Simulation summary

Crystal  Space group  System  Method  Result
LaY₂LuO₆  P3m1  uniaxial strain ε = +1.5% along [0001]  GGA-PBE  ΔE vs. the undeformed cell 1.035 meV/atom; uniaxial stress σ (positive in tension) 1.710 GPa
ordered Zr₀.₅Ti₀.₅O₂  P4̄m2  at 2 gigapascals  rigid-ion Morse (force field)  average volume per atom 11 Å^3/atom
Ta₂W₂CN  P2/m  -  MACE-MPA-0 (machine-learned potential)  bulk modulus K 277 GPa
Hf₃MoN₄  Cmmm  -  PET-OMat-S (machine-learned potential)  isotropic shear modulus μ (Hill approximation) 116.9 GPa; Hill-averaged Young's modulus 306.8 GPa; VRH Poisson's ratio 0.312; speed of sound (longitudinal, polycrystalline) 5.822 km/s; polycrystalline transverse sound velocity 3.043 km/s; θD from the mean sound velocity 451.6 K